First-principles data

| Crystal | Theory | Calculated band gap [eV] |
|---|---|---|
| 2H-LiNbS2 | HSE06 hybrid DFT | 1.25 |